Computed values

According to PBE0, Au2KPSe4 (I222, orthorhombic) has a 50th-percentile optical transition energy of 6.326 eV.
At the PBEsol level, silicon mononitride (SiN) (Pnnm, orthorhombic) shows a 50th-percentile optical transition energy of 7.364 eV.
At the PBEsol level, selenium-site tellurium in S6Se2Sn3Ti (R-3m, rhombohedral) (1-in-4 replacement) shows a 50th-percentile optical transition energy of 2.288 eV.
According to PBEsol, Mg4S3SnTe2 (Cm, monoclinic) has a 50th-percentile optical transition energy of 4.022 eV.